- TiTaC$_{2}$(11$\bar{2}$0) (No. 166), 7.7 Å thick film: PBE electronic DOS in a window of about ±0.2 eV centered on the Fermi energy 0.354 states/eV per atom
- ordered Sn$_{1.5}$Ge$_{0.5}$C (No. 156): r2SCAN electronic DOS in a window of about ±0.2 eV centered on the Fermi energy 0.127 states/eV per atom
- MnP-type NiSi(001), 8.3 Å thick film: AM05 electronic DOS in a window of about ±0.2 eV centered on the Fermi energy 0.430 states/eV per atom
- Be$_{2}$B, thin film exposing the (111) face, approximately 11 Å thick, with Mn on the outermost Be sites: PBEsol electronic DOS in a window of about ±0.2 eV centered on the Fermi energy 0.549 states/eV per atom, spin polarization around the Fermi energy -50.79 %, largest local spin magnetic moment μ$_{spin}$ 2.894 Bohr magnetons
- TiSTe (No. 156), two-dimensional crystal, 1L: r2SCAN (remark: doubtful) electronic DOS in a window of about ±0.2 eV centered on the Fermi energy 0.311 states/eV per atom
- rutile VO$_{2}$: revPBE electronic DOS in a window of about ±0.2 eV centered on the Fermi energy 0.479 states/eV per atom, spin polarization around the Fermi energy 95.04 %, largest local spin magnetic moment μ$_{spin}$ 0.827 Bohr magnetons
- MgCuSn(110) (No. 216), 8.7 Å thick film: PBEsol (remark: doubtful) electronic DOS in a window of about ±0.2 eV centered on the Fermi energy 0.552 states/eV per atom
- NbP(11$\bar{2}$0) (No. 187), 11.5 Å thick film: PBEsol electronic DOS in a window of about ±0.2 eV centered on the Fermi energy 0.505 states/eV per atom
- MoN(10$\bar{1}$0) (No. 194), 12.3 Å thick film: PBE electronic DOS in a window of about ±0.2 eV centered on the Fermi energy 0.527 states/eV per atom
- AlCu(100) (No. 12), 11.3 Å thick film: PBEsol (remark: doubtful) electronic DOS in a window of about ±0.2 eV centered on the Fermi energy 0.361 states/eV per atom
- orthorhombic perovskite CaRuO$_{3}$(100), 5.5 Å thick film: r2SCAN electronic DOS in a window of about ±0.2 eV centered on the Fermi energy 0.621 states/eV per atom
- GeSi$_{4}$C(010) (No. 44), 5.5 Å thick film: revPBE electronic DOS in a window of about ±0.2 eV centered on the Fermi energy 0.343 states/eV per atom